First-principles data

In5NAs4 in Imm2, mercury substituting for indium (HgIn) (next to 2 N), site fraction 1/15; BLYP (remark: doubtful: it includes the strain energy of another functional's geometry); substitutional energy 1.34 eV
In2GaBAs4 in Pmm2, sulfur substituting for arsenic (SAs) (next to 2 B), site fraction 1/16; HSE06 (remark: doubtful: the moment doesn't fit the electron count, so bands are partly filled on this k-mesh); calculated largest energy gap near the Fermi level 0.395 eV; calculated ε(lowest unoccupied) − ε(highest occupied) 0.000 eV; total spin moment m_s of the cell 0.505 Bohr magnetons; maximum site-projected spin moment 0.215 Bohr magnetons
NaMgCuF6(11-20) slab in P312, film thickness 10.3 Å; HISS (remark: doubtful: the run may have ended in a false, metastable or unconverged electronic or spin state); conduction band minimum below the vacuum level 7.03 eV
ordered GaAs0.8Sb0.2 in Cm, lead substituting for gallium (PbGa) (site 2 of 5), site fraction 1/15; AM05 (remark: doubtful: it includes the strain energy of another functional's geometry); substitutional energy 1.38 eV
Mn2Ge, (10-10) slab, around 14 Å in thickness; PBEsol; work function Φ 4.38 eV
ordered InP0.25As0.25Sb0.5 in I-42m, neutral antisite arsenic on the antimony sublattice (AsSb), 32-site supercell, all Δμ = 0 relative to the elemental phases; AM05 (remark: doubtful: it includes the strain energy of another functional's geometry); formation energy -0.28 eV
ZrNbNO3 in P21, hafnium substituting for zirconium (HfZr), site fraction 1/4; r2SCAN+D3(BJ)-ATM (remark: doubtful: it includes the strain energy of another functional's geometry); substitutional energy -0.17 eV
Nb2AlC MAX phase in P63/mmc, Ge substituting for C, 1 in 8; optB88-vdW (remark: doubtful: it includes the strain energy of another functional's geometry); substitutional energy 4.43 eV
LiNd2O3H(010) slab in Immm, film thickness 7.3 Å; PBEsol; surface energy γ 0.99 J m⁻²
CdSnSeTe in R3m, isolated sheet, 4 layers thick; r2SCAN+D3(BJ); energy of cleavage 0.33 J m⁻²
Sc2AsSe in R-3m; HISS; calculated E_g 0.00 eV
ordered W0.5Mo0.5S2, neutral molybdenum-site vacancy (VMo) in a sheet, 24-atom simulation cell; r2SCAN; IP 5.95 eV
Nb3B4 in C2/m, titanium substituting for niobium (TiNb) (7-fold site), site fraction 1/15; PBEsol; electronic density of states near the Fermi level (within about 0.4 eV) 0.287 states/eV per atom
RuNiCu2Al4 in Amm2, Zn substituting for Al (site 1 of 2), 1 in 16; r2SCAN; substitutional energy 0.66 eV
In3Ga3P2As4 in P3m1, silicon substituting for indium (SiIn) (next to 4 P), site fraction 1/9; N12 (remark: doubtful); substitutional energy 0.74 eV
Y2CoNi4Ge3 in P-4m2, Al substituting for Ge (5-fold site), 1 in 9; BEEF-vdW; electronic density of states near the Fermi level (within about 0.4 eV) 0.803 states/eV per atom; spin polarisation of the electronic states near the Fermi level -18.94 %; total spin moment m_s of the cell 6.335 Bohr magnetons; maximum site-projected spin moment 1.653 Bohr magnetons
Ba2CaPt7B2 in C2/m, neutral native platinum interstitial (Pt_i), 36-atom simulation cell; rev-vdW-DF2; electronic density of states near the Fermi level (within about 0.4 eV) 0.292 states/eV per atom
ordered In0.25Ga0.75Te0.5Se0.5 in Cm, isolated sheet, 1-layer-thick film; rev-vdW-DF2; electron band mass 0.15 m₀
ordered In0.6Al0.4P0.6As0.4 in Imm2; r2SCAN; cell volume per atom 24.5 Å³ per atom
PtFeO2, (11-20) slab, ca. 8 Å thick, in the ordered crystal's own setting, outermost Fe sites occupied by Co; r2SCAN (remark: doubtful: the cells may be in different spin or electronic states, so their differences needn't come from the stated change); electronic density of states near the Fermi level (within about 0.2 eV) 0.550 states/eV per atom; spin polarisation of the electronic states near the Fermi level 21.00 %
CoPtNi3(110) slab in I4mm, film thickness 7.3 Å; HSE06; electronic density of states near the Fermi level (within about 0.2 eV) 0.284 states/eV per atom; spin polarisation of the electronic states near the Fermi level 1.42 %; maximum site-projected spin moment 2.117 Bohr magnetons
Hf3Zr3NbN7 in Cm, oxygen substituting for nitrogen (ON) (site 5 of 7), site fraction 1/21; LDA; electronic density of states near the Fermi level (within about 0.4 eV) 0.330 states/eV per atom
Eu2PI(11-20) slab in R-3m, film thickness 8.5 Å; PBEsol; surface energy γ 0.81 J m⁻²
ordered MnClBr0.5I0.5 in Cm, indium substituting for manganese (InMn) (next to 3 Br and 3 Cl), site fraction 1/8; PET-OMat-S (machine-learned potential) (remark: doubtful: it includes the strain energy of another functional's geometry); substitutional energy 0.64 eV